Crystal; Space group; Case; Functional; Remark; Result
non-crystalline InGaZnO4 formed by cooling at 270 kelvin per picosecond; -; "Ga atom (neighbours O at 1.83, 1.86, 1.86 and 1.88 Å; nearest metal Zn at 3.03 Å), pristine, quenched model 2"; r²SCAN ΔSCF; "not checked against measurements; a learned potential made the glass"; Ga 2p core-level shift (CLS) from the mean Ga binding energy in the pristine film 0.20 eV
reaction SiN(CH3)2* → N(CH3)2* + Si* on Si-terminated C49-TiSi2(021) (axes a < c < b); -; -; optB88-vdW//rev-vdW-DF2; not checked against measurements; energy change of the surface reaction, each species adsorbed on its own -0.16 eV
gas-phase dissociative electron attachment e⁻ + Si(OH)2(OMe)2 → Si(OH)(OMe)2 + OH⁻; -; -; CCSD(T)//ωB97X-D3(BJ); not checked against measurements; 0 K thermochemical threshold energy 4.16 eV
wurtzite CdS; P6_3mc; carbon at the sulfur position; HSE06; -; PL FWHM (300 K, hole capture, initial charge -1) 0.40 eV
a parallel bilayer of HfS2 in AbC BcA stacking; -; sites lettered from the bottom, anions in capitals; optB86b-vdW; not checked against measurements; "interlayer shear mode of rigid layers 10.0 cm^-1; layer-breathing mode (LBM) frequency for rigid layers 30.3 cm^-1"
reaction N2* → 2 N* on Sc/Si-terminated ScSi(010) (axes c < a < b); -; -; r²SCAN+rVV10//rev-vdW-DF2; not checked against measurements; energy change of the surface reaction, each species adsorbed on its own -1.02 eV
single Ir atom adsorbed on Cu(110) at a biaxial strain of −3%; -; -; GGA-PBEsol; "not checked against measurements; the adatom is metastable, as it's lower once it enters or rearranges the surface; the adatom is partly embedded, or the surface buckles under it"; "activation energy for adatom hopping along the easiest direction 0.304 eV; activation energy for adatom hopping in the second easiest direction 2.826 eV; E_exch, barrier for swapping with a top-layer atom 0.031 eV"
adsorbed CH3N(CH3)CH2C(CH3)O on Si-terminated NiSi2(111); -; -; optB88-vdW//rev-vdW-DF2; the same calculation in rev-vdW-DF2 missed its lab check on binding energies; "Gibbs adsorption energy within the harmonic approximation at 200 °C and 10 Pa -0.34 eV; Gibbs adsorption energy within the harmonic approximation at 300 °C and 10 Pa -0.01 eV; Gibbs adsorption energy within the harmonic approximation at 400 °C and 10 Pa 0.32 eV"
amorphous oxide with a metal composition of In:Ga:Zn = 1:3:6; -; "O atom (bonded to 3 Zn; 3.27 Å from the defect) at an O vacancy (charge +2; the missing O was bonded to 1 Ga and 3 Zn; nearest metals Ga at 2.1 Å, Zn at 2.4 Å, Zn at 2.4 Å, Zn at 2.6 Å and Zn at 2.9 Å)"; r²SCAN; "such values missed their lab check; a learned potential made the glass; includes a lasting rearrangement of the glass"; "¹⁷O quadrupole coupling C_Q (eQV_zz/h) 5.16 MHz; EFG asymmetry parameter η 0.08"
adsorbed NF3 on amorphous Al2O3 at an OH coverage of 7.2 groups per nm²; -; not dissociated, surface concentration 0.90E14 cm-2; HSE06-D3//r²SCAN+rVV10; "not checked against measurements; one small patch, and a learned potential made the glass; the surface is metastable, as it has a lower form"; binding energy to the surface (negative if bound) -0.29 eV
Ru7B3; P63mc; r2SCAN structure; PBEsol + Boltzmann transport with a constant mean free path; the same calculation in r2SCAN missed its lab check; "ordinary Hall effect (OHE) coefficient in a weak a-axis magnetic field at 295 K (negative for electrons) 1.66 ×10⁻¹⁰ m³/C; R_H (ordinary, B → 0, B ∥ c, T = 295 K, negative if electron-like) 3.97 ×10⁻¹⁰ m³/C; ordinary ⟨R_H⟩ (295 K, B → 0, orientation average) 2.43 ×10⁻¹⁰ m³/C"
gas-phase dissociative electron attachment e⁻ + Mg(NH2)(NEtMe) → Mg(NH2) + NEtMe⁻; -; -; CCSD(T)//ωB97X-D3(BJ); not checked against measurements; 0 K thermochemical threshold energy 2.44 eV
CH4 adsorbed on fluorinated β-Ga2O3(010), with 2.9 terminal F and 8.7 bridging F per nm²; -; coverage 0.73 per nm², intact; r²SCAN+rVV10; "not checked against measurements; the surface is metastable, as it has a lower form"; binding energy to the surface (negative if bound) -0.28 eV
a-SiO2 surface at a coverage of 4.1 F nm⁻²; -; "etch step (*O)SiF3 + HCl(g) → *OH + SiClF3(g) (HCl breaking the last Si-O back bond; once the site has reacted with 1 HF), initial coordination shell of the reacting Si: 3 F at 1.56, 1.57 and 1.57 Å plus 1 O at 1.61 Å, scissile bond 1.61 Å, supercell area 1.45 nm²"; r²SCAN+rVV10; "one edge is a state of the slab's back; one patch of a glass that a learned potential made; one site of one small amorphous model; the surface is metastable, as it has a lower form"; "position of the slab's highest filled level prior to reaction, with the vacuum level set to zero -8.87 eV; pre-reaction lowest unoccupied energy level of the slab with respect to vacuum -2.41 eV; E_HOMO − E_vac of the slab (after the step, any gaseous product desorbed) -8.95 eV"
h-BN; -; fluorine at the nitrogen position; r²SCAN+rVV10; -; "number of singly occupied orbitals in the +2 charge state 0.0; number of singly occupied orbitals in the 0 charge state 0.0; number of singly occupied orbitals in the -1 charge state 1; on-site magnetic moment of F in the -1 charge state, integrated over the PAW sphere 0.00 μ_B"
gas-phase abstraction Al(CH3CH(CH3)O)(CH3)2 + CH3 → Al(CH3CH(CH3)O)(CH2)(CH3) + CH4; -; -; transition-state theory with Eckart tunneling on r²SCAN-D4//ωB97X-D3(BJ); -; "log10 rate constant (cm3 molecule-1 s-1, 100 °C, high-P limit) -17.6; log10 rate constant (cm3 molecule-1 s-1, 200 °C, high-P limit) -16.9; log10 rate constant (cm3 molecule-1 s-1, 300 °C, high-P limit) -16.4; log10 rate constant (cm3 molecule-1 s-1, 400 °C, high-P limit) -15.9"